DFT results

crystal & system & method & result \\
\hline
ferroelectric orthorhombic hafnium(IV) oxide & H interstitial defect paired with a H interstitial defect & HSE06 & metastable (−/2−) thermodynamic transition level above the valence band edge 2.28 eV; metastable (−/2−) thermodynamic transition level below the conduction band edge 3.81 eV \\
monoclinic zirconium(IV) oxide & O self-interstitial paired with Si substituting for Zr & r2SCAN & metastable (0/−) thermodynamic transition level above the valence band edge 1.99 eV; metastable (−/2−) thermodynamic transition level above the valence band edge 1.06 eV \\